Computed values

| Compound | System | Method | Remark | Result |
|---|---|---|---|---|
| amorphous In-Zn-O with In:Zn = 1:5 | Zn atom (bonded to 4 O; 2.77 Å from the defect) at an O vacancy holding two H (charge +2; as one H on metal and a hydroxyl; the missing O was bonded to 4 Zn; nearest metals Zn at 1.9 Å, Zn at 2.0 Å, Zn at 2.2 Å, Zn at 2.4 Å and Zn at 2.7 Å) | LAK on r2SCAN geometries | such values missed their lab check; a learned potential made the glass | quadrupole coupling C_Q of ⁶⁷Zn 21.1 MHz |
| amorphous Ga-Zn-O with Ga:Zn = 1:1 | Zn atom (bonded to 4 O and 1 H; to 4 O without the defect; 1.79 Å from the defect) at an O vacancy holding one H (charge +1; as H on metal; the missing O was bonded to 1 Ga and 3 Zn; nearest metals Zn at 2.0 Å, Zn at 2.0 Å, Ga at 2.1 Å, Zn at 2.1 Å and Ga at 3.2 Å) | HSE06 on r2SCAN geometries | such values missed their lab check; a learned potential made the glass | quadrupole coupling C_Q of ⁶⁷Zn -16.7 MHz |
| non-crystalline In–Ga–Zn oxide with [In]:[Ga]:[Zn] = 3:2:1 | Zn atom (bonded to 4 O; to 5 O without the defect; 3.46 Å from the defect) at an O vacancy holding one H (charge -1; as H on metal; the missing O was bonded to 1 In, 1 Ga and 2 Zn; nearest metals Ga at 1.8 Å, Zn at 2.1 Å, In at 2.4 Å, Zn at 2.7 Å and Ga at 3.2 Å) | LAK on r2SCAN geometries | such values missed their lab check; a learned potential made the glass; it may ionize in a larger cell; metals trap two of the electrons, and in HSE06 such forms are almost never as stable as charge +1 | quadrupole coupling C_Q of ⁶⁷Zn 26.3 MHz |
| non-crystalline In–Ga–Zn oxide with [In]:[Ga]:[Zn] = 2:1:3 | Zn atom (bonded to 3 O and 1 H; to 4 O without the defect; 1.84 Å from the defect) at an O vacancy holding one H (charge -1; as H on metal; the missing O was bonded to 2 In and 2 Zn; nearest metals Zn at 1.7 Å, In at 1.8 Å, Zn at 2.0 Å, In at 2.4 Å and In at 3.5 Å) | r2SCAN | such values missed their lab check; a learned potential made the glass; it may ionize in a larger cell; metals trap two of the electrons, and in HSE06 such forms are almost never as stable as charge +1 | quadrupole coupling C_Q of ⁶⁷Zn 34.3 MHz; field-gradient asymmetry η 0.76 |
| amorphous Ga-Zn-O with Ga:Zn = 1:2 | Zn atom (bonded to 4 O; 2.89 Å from the defect) at interstitial H (charge +1; as a hydroxyl; nearest metals Zn at 2.5 Å, Ga at 2.5 Å, Zn at 2.6 Å, Zn at 2.9 Å and Zn at 3.1 Å) | LAK on r2SCAN geometries | such values missed their lab check; a learned potential made the glass; the sign means little, as η is near 1 | quadrupole coupling C_Q of ⁶⁷Zn -22.7 MHz |
| InGaZnO₄ quenched into the amorphous state at 3 K ps⁻¹ | Zn atom (bonded to 3 O; 3.97 Å from the defect) at interstitial H (charge -1; as a hydroxyl; nearest metals Ga at 2.4 Å, Ga at 2.4 Å, Zn at 2.6 Å, Ga at 3.2 Å and Ga at 3.3 Å) | LAK on r2SCAN geometries | such values missed their lab check; a learned potential made the glass; it may ionize in a larger cell; metals trap two of the electrons, and in HSE06 such forms are almost never as stable as charge +1 | quadrupole coupling C_Q of ⁶⁷Zn 53.0 MHz |
| amorphous In-Zn-O with In:Zn = 1:1 | Zn atom (bonded to 4 O; 3.76 Å from the defect) at an O vacancy with one H 4.6 Å away (charge -1; as H on metal; the missing O was bonded to 3 In and 1 Zn; the metals nearest to the vacant site are In at 1.7 Å, In at 2.3 Å, In at 2.5 Å, In at 2.5 Å and Zn at 3.5 Å) | LAK on r2SCAN geometries | such values missed their lab check; a learned potential made the glass; it may ionize in a larger cell; metals trap two of the electrons, and in HSE06 such forms are almost never as stable as charge +1 | quadrupole coupling C_Q of ⁶⁷Zn 26.1 MHz |
| amorphous Ga-Zn-O with Ga:Zn = 1:5 | Zn atom (bonded to 4 O; 3.92 Å from the defect) at an O vacancy holding one H (charge -1; as H on metal; the missing O was bonded to 1 Ga and 3 Zn; nearest metals Ga at 1.6 Å, Zn at 1.8 Å, Zn at 2.1 Å, Zn at 2.7 Å and Ga at 3.2 Å) | LAK on r2SCAN geometries | such values missed their lab check; a learned potential made the glass; metals trap two of the electrons, and in HSE06 such forms are almost never as stable as charge +1; the sign means little, as η is near 1 | quadrupole coupling C_Q of ⁶⁷Zn -22.3 MHz |
| amorphous In-Ga-Zn oxide (In:Ga:Zn = 2:3:1) | Zn atom (bonded to 4 O; 3.26 Å from the defect) at an O vacancy holding one H (charge +1; as H on metal; the missing O was bonded to 2 Ga and 1 Zn; nearest metals Ga at 1.7 Å, Ga at 1.7 Å, Zn at 2.6 Å, Ga at 3.5 Å and Zn at 3.5 Å) | LAK on r2SCAN geometries | such values missed their lab check; a learned potential made the glass; includes a lasting rearrangement of the glass; the sign means little, as η is near 1 | quadrupole coupling C_Q of ⁶⁷Zn 30.0 MHz |
| amorphous In-Zn-O with In:Zn = 1:3 | Zn atom (bonded to 4 O; 3.39 Å from the defect) at an O vacancy (charge +2; the missing O was bonded to 2 In and 1 Zn; nearest metals In at 2.4 Å, In at 2.4 Å, Zn at 2.7 Å, Zn at 3.0 Å and Zn at 3.4 Å) | HSE06 on r2SCAN geometries | such values missed their lab check; a learned potential made the glass | quadrupole coupling C_Q of ⁶⁷Zn 22.4 MHz |
| non-crystalline In–Ga–Zn oxide with [In]:[Ga]:[Zn] = 1:3:6 | Zn atom (bonded to 4 O; 3.46 Å from the defect) at an O vacancy with one H 3.6 Å away (charge -1; as H on metal; the missing O was bonded to 4 Zn; the metals nearest to the vacant site are Zn at 1.6 Å, In at 1.6 Å, Zn at 1.9 Å, Zn at 3.3 Å and Zn at 3.5 Å) | HSE06 on r2SCAN geometries | such values missed their lab check; a learned potential made the glass; metals trap two of the electrons, and in HSE06 such forms are almost never as stable as charge +1 | quadrupole coupling C_Q of ⁶⁷Zn 20.2 MHz |
| amorphous Ga-Zn-O with Ga:Zn = 2:1 | Zn atom (bonded to 4 O; 2.40 Å from the defect) at interstitial H (charge +1; as a hydroxyl; nearest metals Zn at 2.4 Å, Ga at 2.4 Å, Ga at 2.6 Å, Zn at 2.6 Å and Ga at 2.8 Å) | r2SCAN | such values missed their lab check; a learned potential made the glass; includes a lasting rearrangement of the glass | quadrupole coupling C_Q of ⁶⁷Zn 15.1 MHz; field-gradient asymmetry η 0.12 |
| amorphous In-Zn-O with In:Zn = 5:1 | Zn atom (bonded to 5 O; 3.72 Å from the defect) at an O vacancy (charge +2; the missing O was bonded to 4 In; nearest metals In at 2.3 Å, In at 2.7 Å, In at 2.7 Å, In at 2.8 Å and In at 3.4 Å) | HSE06 on r2SCAN geometries | such values missed their lab check; a learned potential made the glass | quadrupole coupling C_Q of ⁶⁷Zn 12.3 MHz |
| amorphous In-Ga-Zn oxide (In:Ga:Zn = 3:1:2) | Zn atom (bonded to 5 O; 3.62 Å from the defect) at interstitial H (charge -1; as a hydroxyl; nearest metals Ga at 2.4 Å, Ga at 2.5 Å, In at 2.6 Å, In at 2.7 Å and Zn at 3.2 Å) | HSE06 on r2SCAN geometries | such values missed their lab check; a learned potential made the glass; it may ionize in a larger cell; metals trap two of the electrons, and in HSE06 such forms are almost never as stable as charge +1 | quadrupole coupling C_Q of ⁶⁷Zn 9.0 MHz |
| amorphous In-Zn oxide (In:Zn = 1:2) | Zn atom (bonded to 4 O; 3.58 Å from the defect) at an O vacancy holding one H (charge +1; as H on metal; the missing O was bonded to 2 In and 2 Zn; nearest metals Zn at 1.9 Å, In at 2.3 Å, Zn at 2.6 Å, In at 2.7 Å and Zn at 3.1 Å) | HSE06 on r2SCAN geometries | such values missed their lab check; a learned potential made the glass | quadrupole coupling C_Q of ⁶⁷Zn 25.9 MHz |
| non-crystalline In–Ga–Zn oxide with [In]:[Ga]:[Zn] = 5:1:6 | Zn atom (bonded to 5 O; 3.98 Å from the defect) at an O vacancy holding one H (charge +1; as H on metal; the missing O was bonded to 4 Zn; nearest metals Zn at 1.9 Å, Zn at 1.9 Å, Zn at 1.9 Å, Zn at 2.2 Å and Ga at 3.4 Å) | r2SCAN | such values missed their lab check; a learned potential made the glass | quadrupole coupling C_Q of ⁶⁷Zn 18.4 MHz; field-gradient asymmetry η 0.88 |
| amorphous In-Ga-Zn oxide (In:Ga:Zn = 1:4:1) | Zn atom (bonded to 4 O at 1.85 to 2.10 Å), defect-free, quenched sample 3 | r2SCAN with semicore states | such values missed their lab check; a learned potential made the glass | quadrupole coupling C_Q of ⁶⁷Zn -34.0 MHz |
| amorphous In-Zn-O with In:Zn = 2:1 | Zn atom (neighbours O at 1.83, 1.85 and 2.01 Å; nearest metal In at 2.82 Å; 3.11 Å from the defect) at interstitial H (charge +1; as a hydroxyl; nearest metals Zn at 2.5 Å, In at 2.6 Å, In at 2.7 Å, In at 3.1 Å and Zn at 3.1 Å) | r2SCAN | such values missed their lab check; a learned potential made the glass; includes a lasting rearrangement of the glass | quadrupole coupling C_Q of ⁶⁷Zn 49.2 MHz; field-gradient asymmetry η 0.79 |
| non-crystalline In–Ga–Zn oxide with [In]:[Ga]:[Zn] = 1:2:1 | Zn atom (bonded to 4 O; 3.78 Å from the defect) at interstitial H (charge -1; as H on metal; nearest metals Ga at 1.6 Å, Ga at 1.8 Å, Ga at 2.8 Å, In at 3.0 Å and Ga at 3.2 Å) | LAK on r2SCAN geometries | such values missed their lab check; a learned potential made the glass; usually not the lowest form at this charge | quadrupole coupling C_Q of ⁶⁷Zn 25.4 MHz |
| amorphous Ga-Zn oxide (Ga:Zn = 5:1) | Zn atom (bonded to 4 O; 3.97 Å from the defect) at an O vacancy holding two H (charge +2; as one H on metal and a hydroxyl; the missing O was bonded to 2 Ga and 1 Zn; nearest metals Ga at 1.8 Å, Ga at 2.1 Å, Zn at 2.5 Å, Ga at 2.9 Å and Ga at 3.1 Å) | HSE06 on r2SCAN geometries | such values missed their lab check; a learned potential made the glass; the sign means little, as η is near 1 | quadrupole coupling C_Q of ⁶⁷Zn -29.4 MHz |
| non-crystalline In–Ga–Zn oxide with [In]:[Ga]:[Zn] = 10:1:1 | Zn atom (neighbours O at 1.93, 1.93, 1.96 and 2.08 Å; nearest metal In at 2.95 Å; 2.21 Å from the defect) at an O vacancy (charge +2; the missing O was bonded to 3 In and 1 Zn; nearest metals In at 2.0 Å, Zn at 2.2 Å, In at 2.2 Å, In at 2.9 Å and Zn at 3.1 Å) | LAK on r2SCAN geometries | such values missed their lab check; a learned potential made the glass; includes a lasting rearrangement of the glass | quadrupole coupling C_Q of ⁶⁷Zn 22.4 MHz; field-gradient asymmetry η 0.64 |
| non-crystalline In–Ga–Zn oxide with [In]:[Ga]:[Zn] = 5:1:3 | Zn atom (bonded to 5 O; 3.49 Å from the defect) at an O vacancy (charge 0; the missing O was bonded to 2 In and 2 Zn; nearest metals Zn at 1.5 Å, In at 1.9 Å, In at 2.0 Å, Zn at 2.9 Å and Zn at 3.5 Å) | LAK on r2SCAN geometries | such values missed their lab check; a learned potential made the glass; the structure isn't a minimum in HSE06 | quadrupole coupling C_Q of ⁶⁷Zn 18.9 MHz |